First-principles data

ZnCdMgO3 [No. 156] by SevenNet-l3i5 (machine-learned potential) → cell volume per atom 11 Å^3/atom
SnTi3 [No. 221], uniaxial [001] strain of -1.5% by SevenNet-l3i5 (machine-learned potential) → elastic strain energy 0.465 meV per atom, stress along the uniaxial loading direction (positive for tension) -0.528 GPa
SnSi2Ge3 [No. 119] by SCAN → computed band gap E_g 0.4 eV
GaHgSeTe [No. 123] by GGA-PBE → ΔE_f -0.2 eV per atom
cooperite (PtS) by GGA-PBE → lowest q = 0 optical phonon frequency ν_opt (minus sign if imaginary) 104.3 cm-1
ordered Ta0.5Nb0.5P [No. 25], shear strain of +3.6% between the [001] and [010] directions by rev-vdW-DF2 (remark: doubtful) → average electron speed at the Fermi level 3.096 10⁵ m/s
InBi2SbTe6, isolated sheet, in-plane strain: +1.5%, biaxial by MACE-MPA-0 (machine-learned potential) → elastic strain energy 2.880 meV per atom, mean in-plane 2D stress (positive = tensile) 0.898 N/m
rock-salt InN [Fm-3m], -0.75% uniaxial strain along [001] by LDA → elastic strain energy 0.516 meV per atom, stress along the uniaxial loading direction (positive for tension) -1.749 GPa
Mn4Ca5O12 [No. 189] by r²SCAN → magnetic moment per atom 0.7 μB per atom
AlTi3Ge [No. 221] by r2SCAN+SOC → density of electronic states g(E) within roughly 0.2 eV on either side of the Fermi level 0.883 states/eV per atom
Ni6BSi2 [P-62m], +1.6% uniaxial strain along [0001] by PET-MAD-S 1.6 (machine-learned potential) → elastic strain energy 0.492 meV per atom, stress along the uniaxial loading direction (positive for tension) 0.966 GPa
MoTaS2Te2 [No. 156] by r²SCAN (remark: doubtful: it includes the strain energy of another functional's geometry) → ΔE_f -0.6 eV per atom